Computed values

Within r2SCAN ΔSCF on r2SCAN+rVV10 geometries, a C atom (in C3H10N, which has no bond to the surface; bonded to 3 H and N) of reacted HNEtMe (turned into C3H10N (with H from the slab, with no bond to the surface)) on α-quartz SiO2(0001) with 9.7 geminal silanols per nm² (coverage 0.70 per nm²) (remark: not checked against measurements; other products may be lower) is found to have a core-level C 1s binding-energy shift (relative to C bonded to 3 H and N in gaseous HNEtMe) of 1.06 eV, an initial-state part of the C 1s shift (relative to C bonded to 3 H and N in gaseous HNEtMe) of 1.82 eV and a final-state (screening) part of the C 1s shift (relative to C bonded to 3 H and N in gaseous HNEtMe) of -0.76 eV.

Within LAK on r2SCAN geometries, an O atom (bonded to 1 In, 2 Ga and 1 Zn; 3.73 Å from the defect) at interstitial H (charge -1; as H on metal; nearest metals In at 1.8 Å, In at 2.8 Å, Zn at 3.1 Å, Ga at 3.1 Å and Zn at 3.3 Å) in amorphous InGaZnO4 cooled from the melt at 270 K/ps (remark: such values missed their lab check; a learned potential made the glass; usually not the lowest form at this charge) is found to have a ¹⁷O NMR quadrupolar coupling parameter C_Q of 3.22 MHz.